DFT results

r2SCAN+SOC predicts that lead telluride (space group Pm-3m, cubic) (under 1.5 GPa pressure) has a DOS near E_F (about ±0.2 eV) of 0.653 states/eV per atom and an avg. Fermi velocity v_F of 5.437 10⁵ m/s.
PBEsol predicts that PtCo2CuAl4 (space group R-3m) has a DOS near E_F (about ±0.2 eV) of 0.333 states/eV per atom.
revTPSS gives CdRhSr2N (space group P4/mmm, tetragonal) (uniaxially strained by +2% along [001]) a DOS near E_F (about ±0.2 eV) of 0.415 states/eV per atom.
r²SCAN gives TiZr4ScGe4 (space group P4/m, tetragonal) a DOS near E_F (about ±0.2 eV) of 0.850 states/eV per atom, a polycrystalline shear modulus in the Voigt-Reuss-Hill approximation of 81.99 GPa, an E_Hill of 202.3 GPa, an elastic tensor component C11 of 228.4 GPa, an elastic tensor component C12 of 74.73 GPa and an elastic tensor component C13 of 80.98 GPa.